DFT results

Formula  Symmetry  Case  Method  Remark  Result
a free-standing (100) film of 2 cation layers cut from polar orthorhombic (Pca21) ZrO2  -  polar axis c, bare  r2SCAN+rVV10  not checked against measurements; the film left that phase as it relaxed, and what it became depends on the search  excess stress per face along the cell's 5.06 Å edge (positive if tensile) 1.24 N/m; excess stress per face perpendicular to the cell's 5.06 Å edge (positive if tensile) 1.42 N/m; magnitude of the shear excess stress per face along the cell's 5.06 Å edge 5.74 N/m
beta-Si3N4  P63/m  Ga on Si's site, in its lowest form at each charge  r²SCAN  the supercell may bias an open shell's anisotropy; not checked against measurements  lowest principal value of the elastic dipole (positive if it expands the crystal) (charge 0) 7.6 eV; middle principal value of the elastic dipole (positive if it expands the crystal) (charge 0) 10.0 eV; highest principal value of the elastic dipole (positive if it expands the crystal) (charge 0) 13.8 eV
gas-phase reaction Hf(CH3O)4 + HCl → Hf(CH3O)3Cl + CH3OH  -  -  ωB97X-D3(BJ)  -  reaction entropy at 298 K and 1 bar 17.2 J/(mol K); zero-point contribution to the reaction enthalpy 13.0 kJ/mol
Cu monomer on W(110) with a quarter of the first-layer atoms replaced by Ni  -  -  transition-state theory on r2SCAN+rVV10  not checked against measurements; the added element's arrangement is assumed  rate per path of hopping in the easiest direction (25 °C) 840 s⁻¹; rate per path of hopping in the easiest direction (100 °C) 67000 s⁻¹; rate per path of hopping in the easiest direction (250 °C) 1e+07 s⁻¹; rate per path of hopping in the easiest direction (400 °C) 1.6e+08 s⁻¹
gas-phase reaction TiMe(NMe2)3 → Ti(NMe2)3 + Me  -  -  PBE0-D3(BJ)  -  Ti-C distance to the leaving ligand in the reactant 2.110 Å; total Wiberg-Mayer bond order to the leaving ligand 0.78; relaxed force constant of the bond that breaks 176 N/m; Bader charge on the leaving ligand in the reactant -0.55 e; electronic dissociation energy to unrelaxed fragments 332 kJ/mol
gas-phase dissociation CoCl2(NCMe)⁺ → CoCl(NCMe) + Cl⁺  -  NCMe: acetonitrile  ωB97M-V//ωB97X-D3(BJ)  not checked against measurements  dissociation energy at 0 K 7.42 eV
(102) twin grain boundary in MnP-structured NiSi  -  -  PBEsol + Landauer transport  the same calculation in r2SCAN missed its lab check on pure metals' clean boundaries  specific resistance 1.14 fΩ m²; mean electron reflection probability 40.3 %; Landauer conductance per area 0.3529 ×10¹⁵ S/m²
single K atom on freestanding pristine monolayer MoS2 in the 1H phase  -  -  RPBE on r2SCAN+rVV10 geometries  not checked against measurements  barrier to pass through the sheet from where it lands 10.91 eV
gas-phase reaction Si(tBu)(OMe)3 → SiH(OMe)3 + Me2C=CH2  -  -  CCSD(T)//PBE0-D3(BJ)  not checked against measurements  reaction enthalpy at 298 K 108.6 kJ/mol
the gas-phase dissociative electron attachment e⁻ + SiHFCl2 → SiHCl2 + F⁻  -  -  ωB97M-V//ωB97X-D3(BJ)  not checked against measurements  thermochemical threshold energy at 0 K 3.33 eV
Ga-Zn-O in the amorphous phase (Ga:Zn at. ratio 1:2)  -  O atom (bonded to 1 Ga and 3 Zn; 2.76 Å from the defect) at an O vacancy holding one H (charge -1; as H on metal; the missing O was bonded to 1 Ga and 3 Zn; nearest metals Zn at 1.5 Å, Zn at 1.6 Å, Zn at 1.8 Å, Zn at 2.0 Å and Zn at 3.3 Å)  r²SCAN  not checked against measurements; a learned potential made the glass; metals trap two of the electrons, and in HSE06 such forms are almost never as stable as charge +1; without the cell's charged background, about 0.2 eV higher per unit of positive charge; with the core hole its sign may differ  initial-state O 1s binding-energy shift (relative to its element's mean in the defect-free film) 0.52 eV; initial-state O 1s binding-energy shift (relative to the same atom without the defect) 0.34 eV
non-crystalline InGaZnO4  -  O atom (bonded to 1 In, 1 Ga and 1 Zn; 3.64 Å from the defect) at interstitial H (charge +1; as a hydroxyl; nearest metals Zn at 2.3 Å, Ga at 2.5 Å, Zn at 2.6 Å, Ga at 2.7 Å and Zn at 3.4 Å)  r²SCAN  not checked against measurements; a learned potential made the glass; without the cell's charged background, about 0.2 eV higher per unit of positive charge; with the core hole its sign may differ  initial-state O 1s binding-energy shift (relative to its element's mean in the defect-free film) 0.39 eV; initial-state O 1s binding-energy shift (relative to the same atom without the defect) 0.18 eV